Simulation summary

| Formula | Symmetry | Case | Method | Result |
|---|---|---|---|---|
| merenskyite (PdTe2) | - | ε_[11-20] = +1%, uniaxial | WC | mean density of states in a window of roughly ±0.2 eV centred on EF 0.489 states/eV per atom; average Fermi velocity 6.315 10⁵ m/s |
| orthorhombic FeAu5 | Cmmm | - | PET-OMat-S (machine-learned potential) | E_f 0.08 eV per atom |
| trigonal NbWS3Se | P3m1 | - | SCAN+rVV10 | mean density of states in a window of roughly ±0.2 eV centred on EF 0.468 states/eV per atom |
| Ir2PdZn3 | P4/mmm | - | r2SCAN+D3(BJ)-ATM+SOC | mean density of states in a window of roughly ±0.4 eV centred on EF 0.520 states/eV per atom |
| cubic ZrAuAl | F-43m | (001) biaxial strain, ε∥ = +2%, ε⊥ = 0 | WC | ΔE vs. the undeformed cell 13.29 meV/atom; average in-plane normal stress (+ tensile, − compressive) 5.214 GPa |
| orthorhombic ZnHg4SSe4 | Imm2 | with the lattice vectors of ZnCd4SSe4 | HSE06 hybrid DFT | calculated Eg (direct) 0.274 eV |
| orthorhombic SrYAgTe3 | Cmcm | with the lattice vectors of BaYAgTe3 | HSE06 hybrid DFT | calculated Eg (direct) 1.733 eV |
| Ga3AlAs2Bi2 | P3m1 | on the lattice of Ga3AlAs2Sb2 | r2SCAN meta-GGA | mean density of states in a window of roughly ±0.2 eV centred on EF 0.076 states/eV per atom |